Computed values

crystal & symmetry & case & method & result \\
\hline
tetragonal SrZn$_{3}$Ga & I4mm & V$_{\mathrm{Zn}}^{×}$ defect (4-fold site), simulation box of 25 atoms & r2SCAN & density of states within about 0.4 eV of the Fermi level 0.434 states/eV per atom \\
orthorhombic Pt$_{2}$B(010) surface & Pnnm & film thickness 13.9 Å & r2SCAN & work function 5.05 eV \\